Calculations on the gas-phase reaction Sc(NEtMe)3 + NH3 → Sc(NH2)(NEtMe)2 + HNEtMe with transition-state theory on PBE0-D3(BJ) (remark: not checked against measurements; the saddle lies below the separated products; the reactants first form a complex; the barrier from the reactants' complex may be much higher; at the collision or kT/h limit) yield a log10 of the pseudo-first-order rate constant in s⁻¹ at 100 Pa of co-reactant and 400 °C of 6.9.

Calculations on the reaction O-H* + HfCl4 → O-HfCl3* + HCl at a full inhibitor layer of butylphosphonic acid (bound by BuPO3H2 + OH* → PC4H10O3* + H2O; 4.5 per nm²), less one molecule per cell, on hydroxylated monoclinic ZrO2(-111), with 4.5 bridging OH per nm² (1.33 nm² cell) with r2SCAN+rVV10 (remark: not checked against measurements; other bonds change too; the reference layer relaxed to a lower form; the separated products may be too high) yield a ΔE_rxn (separated reactants → separated products) of -0.10 eV.